compound & symmetry & case & functional & result \\
\hline
W$_{5}$N$_{6}$(0001) surface & P6$_{3}$/mcm, no. 193 & - & r2SCAN meta-GGA & E$_{surf}$ 2.54 J m⁻² \\
Sc$_{2}$RuIn & P4/mmm, no. 123 & - & r2SCAN meta-GGA & crystal density 6.57 g/cm^3; formation energy with respect to competing phases -31 meV per atom; cohesive energy per atom 4.84 eV/atom; total density of states (TDOS) at E$_{F}$ 0.31 per eV per atom \\
half-Heusler TaRuSb & - & - & r2SCAN+rVV10 & theoretical band gap 0.86 eV \\
PdPS(100) surface & Pbcn, no. 60 & - & band alignment (HSE06, as a correction to r2SCAN+rVV10) & band-edge margin for hydrogen production at pH 7 with the HSE06 hybrid functional -0.26 eV; HSE06 driving force for water oxidation at pH 7 0.79 eV; limiting overpotential available for splitting neutral water on the most stable crystal face at the HSE06 level -0.26 eV \\
CuHgInTe3 & C2221 & neutral Cu vacancy, Cu-rich & r2SCAN+rVV10 & formation energy E$_{f}$ 0.19 eV \\
Na$_{2}$Pb$_{3}$S$_{4}$ & R$\bar{3}$m, no. 166 & - & r2SCAN+rVV10 & crystal density 5.88 g/cm^3; formation energy with respect to competing phases 22 meV per atom; cohesive energy per atom 3.49 eV/atom \\
AlSiTe$_{3}$ & P$\bar{3}$1m, no. 162 & - & optB86b-vdW & atomic volume 29.1 Å^3/atom \\
cotunnite HfO$_{2}$ & - & Ti on the Hf site & the study of a defect in HSE06 (with r2SCAN's lattice and size correction) & E$_{C}$ − E$_{D}$ (HSE06) 4.01 eV; HSE06 defect acceptor level above the VBM 3.24 eV; HSE06 ionization energy of the deepest defect level, measured from the nearer band edge 1.76 eV \\